Simulation summary

According to MS-B86bl, Ru$_3$CuNi$_2$Pt$_2$ (space group Fmmm) has a mean density of states in a window of roughly ±0.2 eV centred on E$_F$ of 1.448 states/eV per atom.